First-principles data

Q: What does rev-vdW-DF2 give for Al(CH3CH(CH2)CH3)3 adsorbed on Al/Ni-terminated NiAl(110) precovered with 7.3 CO per nm² (A = 1.64 nm²) (remark: this method missed its lab check on clean surfaces; it may split as it lands)?
A: The E<sub>ad</sub> (negative = bound) is -0.67 eV.

Task: estimate the HSE06-D3//r2SCAN+rVV10 result for MeSO3H adsorbed on amorphous SiO2 with 4.1 F per nm² (0.69 intact molecules per nm²) (remark: not checked against measurements; one small patch, and a learned potential made the glass; the surface is metastable, as it has a lower form).
Answer: energy of adsorption, negative when adsorption is favorable -0.72 eV

Q: What does r2SCAN+rVV10//rev-vdW-DF2 give for adsorbed O<sub>2</sub> on Rh(111) (cyclopentadienyl precoverage 1.9 nm⁻²) (A = 1.57 nm²) (remark: the same calculation in rev-vdW-DF2 missed its lab check on clean surfaces; the slab's lower magnetic state isn't used)?
A: The E<sub>ad</sub> (negative = bound) is -1.95 eV.

Task: estimate the r2SCAN+rVV10 result for SiMe2Cl2 adsorbed on amorphous HfO2 with 6.7 OH per nm² (0.84 intact molecules per nm²) (remark: not checked against measurements; one small patch, and a learned potential made the glass; at best metastable, as a reacted form is lower in r2SCAN+rVV10; a bond of the surface opens).
Answer: energy of adsorption, negative when adsorption is favorable -0.99 eV

Task: estimate the ωB97M-V//r2SCAN+rVV10 result for GaMe3 adsorbed on Si(100)-(2×1), with one OH and one H on each dimer, and every OH on the same side of the row (coverage 0.85 per nm², intact) (remark: not checked against measurements).
Answer: energy of adsorption, negative when adsorption is favorable -0.93 eV

Q: What does r2SCAN+rVV10//rev-vdW-DF2 give for Zn(C2H5)2 adsorbed on Mo(110) precovered with 8.0 Cl per nm² (1.12 nm² cell) (remark: the same calculation in rev-vdW-DF2 missed its lab check on clean surfaces; the layer rearranges into a higher form than its reference, and a lower one may exist)?
A: The E<sub>ad</sub> (negative = bound) is -0.91 eV.

Q: What does rev-vdW-DF2 give for Ni(PF<sub>3</sub>)<sub>4</sub> on Ni/Si-terminated NiSi(111) in the presence of preadsorbed hydrogen (2.6 × 10¹⁴ atoms/cm²) (A = 1.54 nm²) (remark: this method missed its lab check on clean surfaces)?
A: The E<sub>ad</sub> (negative = bound) is -0.52 eV and the ΔE<sub>ads</sub> relative to the clean surface (positive = weaker adsorption) is 0.01 eV.

Q: What does RPBE//rev-vdW-DF2 give for HF adsorbed on the Si-terminated (112) surface of tetragonal MoSi<sub>2</sub> (remark: the same calculation in rev-vdW-DF2 missed its lab check)?
A: The E<sub>ad</sub> (negative = bound) is -0.09 eV.

Task: estimate the HSE06-D3//r2SCAN+rVV10 result for BF<sub>3</sub>-adsorbed hydroxylated anatase TiO<sub>2</sub> (001) surface, 4.7 terminal OH groups/nm² (0.78 intact molecules per nm²) (remark: not checked against measurements; the real surface's reconstruction is left out).
Answer: energy of adsorption, negative when adsorption is favorable -0.97 eV

Q: What does RPBE-D3//r2SCAN+rVV10 give for C<sub>2</sub>H<sub>2</sub> adsorbed on OH-terminated amorphous Al<sub>2</sub>O<sub>3</sub> (7.2 OH nm⁻²) (0.90 intact molecules per nm²) (remark: not checked against measurements; one small patch, and a learned potential made the glass; the surface is metastable, as it has a lower form; at best metastable, as a reacted form is lower in r2SCAN+rVV10)?
A: The energy of adsorption, negative when adsorption is favorable is -0.41 eV.

Q: What does ωB97M-V//r2SCAN+rVV10 give for BCl<sub>3</sub>(ads) on bare α-phase MoO<sub>3</sub>(010) (0.77 intact molecules per nm²) (remark: not checked against measurements)?
A: The energy of adsorption, negative when adsorption is favorable is -0.32 eV.

Task: estimate the HSE06-D3//r2SCAN+rVV10 result for AlMe2(OiPr) adsorbed on β-Si3N4(0001) with 6.0 OH and 6.0 NH per nm² (0.67 intact molecules per nm²) (remark: not checked against measurements; counts from the monomer, though the vapour can be largely dimers; the surface is metastable, as it has a lower form).
Answer: energy of adsorption, negative when adsorption is favorable -1.70 eV